r2SCAN run on Au₈In₂SnPbSb₄ (space group Cmmm) finished: mean separation ⟨d⟩ between lead and its 6 closest neighbors = 2.927 Å